{"compound": "initially clean wurtzite ZnO(10-10) surface after adsorption of 4.5 HBr molecules per nm²", "system": "lateral cell area of 1.34 nm²", "method": "r2SCAN+rVV10", "mean Bader charge (added Br bonded to 2 Zn) [e]": -0.55, "mean Br-Zn bond length (added Br bonded to 2 Zn) [Å]": 2.532}